Computed values

crystal  symmetry  system  functional  remark  EA [eV]
Bi2O2BrCl  Imma  2D sheet, thickness of 2 layers  r²SCAN+D3(BJ)  -  4.7
Bi2Te2Se  R-3m  sheet, 2 layers  PBE+D3  -  4.6
CuSrSb  P63/mmc  (11-20) slab, thickness t = 8.9 Å  DFT (PBEsol)  -  2.9
LuY2LaO6  P3m1  (11-20) slab, thickness t = 5.5 Å  r2SCAN meta-GGA  -  1.1
zinc-blende mercury selenide  F-43m  (110) slab, thickness t = 6.7 Å  HSE06 hybrid DFT  -  4.5
Pt4Tl2Bi3I3  Cm  sheet, 2 layers  PBE+D3(BJ)  doubtful  3.9
hexagonal diamond silicon  -  (10-10) slab, 10.0 Å slab, dangling bonds saturated with H  PBE0@PBE  doubtful: differences from other cells or methods may come from unequal k-meshes, smearings or other settings  3.1
Sc2YN3  Immm  (010) slab, thickness t = 4.7 Å  HSE06 hybrid DFT  -  2.1